cobalt disilicide (Fm-3m, #225), cleavage along a (111) plane decorated with H interstitials, C1 fluorite type, H density 2.05 nm⁻² (1/4 planar primitive cells), cell kept neutral, split between atomic planes 1.53 Å apart, Si as the outermost layer on each side by r2SCAN (remark: the guest affects this cut only indirectly) → rigid separation energy in the large-separation limit 3.440 J m-2
added Co atom in a-TiSi2O6, charge state +1, EF at midgap, averaged over the lowest-energy site of each cell by HSE06 on r²SCAN geometries (remark: not checked against measurements; a learned potential made the glass; charge or spin leaves the guest in some cells; the glass settled further in some cells) → insertion energy relative to an isolated Co atom -3.54 eV
ordered In0.25Al0.75P (P-43m, #215), Sn-on-Al substitution, atomically ordered alloy by r2SCAN → Bader charge of the Sn atom in charge state +1 1.08 e
hydroxylated monoclinic-phase HfO2 (001), bridging OH site density 7.6 per nm², reaction O-H* + Ta(NtBu)(NEt2)3 → O-Ta(NtBu)(NEt2)2* + HNEt2 (first ligand exchange), slab model with a 1.06 nm² lateral cell by r²SCAN+rVV10 (remark: this method missed its lab check on barriers; a lower path may exist; crowded by its periodic images) → transition-state energy relative to the adsorbed state 0.47 eV, ETS relative to separated reactants -1.23 eV, reverse activation barrier measured from the adsorbed final state 0.65 eV